Calculated properties

HISS predicts that a neutral vanadium vacancy (Vac_V) in hexagonal NiVP (P-62m) (simulation box of 27 atoms) has an electronic density of states near the Fermi level (within about 0.4 eV) of 0.350 states/eV per atom.

r2SCAN gives monoclinic Ga2Ni4La2Ca(010) surface (C2/m) (6.2 Å thick layer) an electron work function of 2.99 eV.